First-principles data

formula; space group; method; orientationally averaged effective hole mass (harmonic average) [mₑ]; Hill-averaged shear modulus GH [GPa]; aggregate Young's modulus Y (VRH) [GPa]; second-order elastic constant C11 [GPa]; second-order elastic constant C12 [GPa]; second-order elastic constant C13 [GPa]
Br6KNaSn2; R3, No. 146; GGA-PBEsol; 0.318; 4.02; 11.24; 22.49; 16.91; 16.40